First-principles data

gaseous InH(NMe3), name: hydrido(trimethylamine)indium / binary-encounter-Bethe (BEB) theory on Hartree-Fock orbitals with an ωB97M-V threshold (remark: not checked against measurements) / total electron-impact ionization cross section Q_ion(8 eV) 0.505 Å² / total electron-impact ionization cross section Q_ion(10 eV) 1.42 Å² / total electron-impact ionization cross section Q_ion(12 eV) 2.33 Å² / total electron-impact ionization cross section Q_ion(15 eV) 3.76 Å² / total electron-impact ionization cross section Q_ion(20 eV) 6.73 Å² / total electron-impact ionization cross section Q_ion(30 eV) 11.1 Å²
V_O + 2 H near the a-Al2O3/a-InGaZnO4 interface, in the amorphous Al2O3, 2.0 Å away from interface 2 / r²SCAN (remark: one site in one model; a lower structure may be missing; the passivant doesn't stay bonded at the defect; includes a wider rearrangement of the stack; an unsure charge correction; its depth differs with its charge; not checked against measurements) / energy of reaction for passivation, atoms referenced to H2 molecules, Fermi energy at midgap of a-InGaZnO4 (negative = exothermic) -2.10 eV
monoclinic ZrO2 (No. 14), (Cl_O–V_Zr) defect complex, ground-state structure at each charge state q / DD-r2SCAN (remark: not checked against measurements) / relaxation volume of the defect with charge -3, electron chemical potential at the VBM 10.0 Å³ / relaxation volume for q = -3, EF at the CBM 9.1 Å³ / rate of change of the formation energy with equibiaxial tensile strain in (001), charge -3, Fermi level at the top of the valence band -214 meV/% / strain derivative of the defect formation energy under uniaxial tension along [100], charge state -3, Fermi level at the VBM -145 meV/%
the aqueous equilibrium C8H5O4⁻ ⇌ C8H4O4²⁻ + H⁺, ligand, in any protonation state: phthalate / ωB97M-V/SMD//B3LYP-D4 with no outer waters and a literature proton hydration energy (remark: this method missed its lab check; the method's mean absolute error on like measurements is 3.0 log units) / ionisation constant pKa at 25 °C 5.4 / ΔrG° at 25 °C 30.9 kJ mol⁻¹
single Ga atom on freestanding 1H-TaS2 monolayer with an S divacancy formed by removing the top and bottom S atoms of one column, relaxed adsorption geometry / rev-vdW-DF2 (remark: the same calculation in r2SCAN+rVV10 missed its lab check) / out-of-plane distance from the centre plane of the sheet 2.24 Å
Ru(0001), with a quarter layer of O in hcp hollows (2×2), surface Ru atom (bonded to O and 9 Ru, and to C and W of the adsorbate; 1.1 Å below the adsorbate-free surface's top heavy atom; one of 2 alike) beside reacted W(CO)6 (split into C5O5W (on Ru) and CO (on Ru)), coverage 0.99 per nm² / RPBE ΔSCF on r2SCAN+rVV10 geometries (remark: its lab check passed, but had no case like this; other products may be lower) / Ru 3d5/2 core-level binding energy relative to EF (calibrated against one experimental peak) 280.05 eV / Ru 3d5/2 CLS relative to the substrate component 0.05 eV
amorphous-phase MgSiO3, reaction Si-O + HF → Si-F + H-O of one molecule with one Si-O bond, at a 1.62 Å scissile bond chosen as representative, where the attacked silicon has 4 O ligands and the leaving oxygen binds 1 Si and 2 Mg at 98° and 130° to the bond / transition-state theory on r2SCAN+rVV10 (remark: not checked against measurements; a learned potential made the glass; other bonds change too; may be several orders of magnitude too high; the search is unsure in glasses with a metal; the highest of 2 saddles; rough, as the saddle's unstable mode wasn't resolved; no tunnelling or back reaction) / log10 per-bond rate (s⁻¹, equilibrated with 1 bar of gas, 25 °C) -31.6
beta-Ga2O3, point defect Pb_Ga, charge +1, on the Ga site with 6 O at 1.94 to 2.07 Å, atom: O with 2 Ga at 1.86 to 1.97 Å and 1 Pb at 2.11 Å, 2.1 Å from the defect / r2SCAN ΔSCF (remark: such values missed their lab check) / oxygen 1s core-electron binding energy minus its value at the same site in the defect-free lattice 0.56 eV / O 1s core-level binding energy shift relative to the average over O sites in the perfect crystal 0.34 eV / initial-state term of ΔEB(O 1s) (defective minus perfect crystal, same site) 0.92 eV / final-state contribution to the O 1s core-level shift relative to the same site in the perfect crystal -0.36 eV
gaseous LiMe, name: methyllithium / binary-encounter-Bethe (BEB) theory on Hartree-Fock orbitals with an ωB97M-V threshold (remark: not checked against measurements) / total electron-impact ionization cross section Q_ion(8 eV) 0.117 Å² / total electron-impact ionization cross section Q_ion(10 eV) 0.720 Å² / total electron-impact ionization cross section Q_ion(12 eV) 1.25 Å² / total electron-impact ionization cross section Q_ion(15 eV) 2.37 Å² / total electron-impact ionization cross section Q_ion(20 eV) 3.82 Å² / total electron-impact ionization cross section Q_ion(30 eV) 5.42 Å²
β-Si3N4(0001) with 6.0 OH and 6.0 NH per nm², etch step (*N)2(*NH)Si(OH) + HF(g) → (*N)2SiF(OH)···*NH2 (HF adding across the Si-N back bond (to *NH), with a neighbouring group of the surface as the proton's relay), 1.50 nm² cell / HSE06-D3(BJ)//r2SCAN+rVV10 with a CCSD(T) cluster correction (remark: not checked against measurements; the surface is metastable, as it has a lower form) / binding energy of the reactant to the surface (negative if bound) -0.39 eV / energy change on forming the product from the separated reactants 0.52 eV
Ru adatom on RuSi(211) (CsCl prototype, Ru/Si termination), ideal bulk termination / r2SCAN + transition-state theory with r2SCAN vibrations (remark: this method missed its lab check on pure metals' adatoms; its lowest form is Ru on Si's site plus Si adatom; a lower path may exist; may include the magnetism of the slab's underside; uses lower magnetic states in which it wasn't relaxed; this ideal face wouldn't be stable in equilibrium) / log10 of the in-plane defect diffusivity perpendicular to [01-1] in cm²/s at 300 °C -15.9 / log10 surface mass diffusivity δD [cm³/s], stoichiometric crystal, across [01-1], 100 °C -60.8 / log10 surface mass diffusivity δD [cm³/s], stoichiometric crystal, across [01-1], 300 °C -42.7 / log10 surface mass diffusivity δD [cm³/s], stoichiometric crystal, across [01-1], 400 °C -37.7
an adlayer of NiCp on Ni(111), 0.85 nm² cell / rev-vdW-DF2 / Φ(θ = 1.2 nm⁻²) 4.56 eV / average net Bader charge on each adsorbate at 1.2 nm^-2 0.16 e / Φ(θ = 2.4 nm⁻²) 4.04 eV / average net Bader charge on each adsorbate at 2.4 nm^-2 -0.11 e / Φ(θ = 3.5 nm⁻²) 3.80 eV / average net Bader charge on each adsorbate at 3.5 nm^-2 -0.22 e
gas-phase conversion of TiF4 to Ti(NH2NH)F3 via protonolysis by N2H4 with release of HF / CCSD(T)//ωB97X-D3(BJ) (remark: the same calculation in ωB97M-V missed its lab check on activation energies; the saddle lies below the separated products; its basis overbinds saddles with such heavy atoms, so the barrier is probably too low) / ΔH‡(298 K) relative to separated reactants on the singlet surface 22.4 kJ mol⁻¹
TaInS2 (No. 187) / PBEsol + Boltzmann transport with electron-phonon scattering (remark: the same calculation in r2SCAN missed its lab check on Hall coefficients for a constant mean free path; so anisotropic that a polycrystal's value can lie far from the mean) / 295 K ordinary Hall coeff. (low field, B along a, − for electrons, + for holes) 6.86 ×10⁻¹⁰ m³/C / ordinary weak-field Hall coefficient at 295 K with the field along the c axis (negative for electron-like carriers) 3.11 ×10⁻¹⁰ m³/C / direction-averaged ordinary low-field Hall coefficient RH at 295 K (negative for electrons) 5.61 ×10⁻¹⁰ m³/C / phonon-limited μH at 295 K (from directional averages) 15 cm2/V·s
gas-phase dissociative ionization e⁻ + HfF4(PMe3) → HfF4 + PMe3⁺ + 2 e⁻ / B2GP-PLYP-D3(BJ)//ωB97X-D3(BJ) (remark: not checked against measurements) / 0 K thermochemical threshold energy 8.71 eV
Mo(C6H6)2 adsorbed on Mo(110), with half a layer of O in threefold hollows (2×1), coverage 0.89 per nm², intact / r2SCAN+rVV10 (remark: at best metastable, as a reacted form is lower in r2SCAN+rVV10) / adsorption-induced deformation energy of the surface 0.03 eV / adsorbate deformation energy 0.02 eV / interaction energy between the deformed adsorbate and the deformed surface -1.35 eV / Ec^nl contribution to E_ads -0.63 eV